Simulation summary

1. LaPtInGa2 (P4/nmm): r2SCAN V_zz at the La nucleus 8.37 ×10²¹ V/m², η_Q(La) 0.00, abs(C_Q) for La 41.7 MHz, highest-frequency La NQR line 8.94 MHz, V_zz at the In nucleus -9.99 ×10²¹ V/m², η_Q(In) 0.00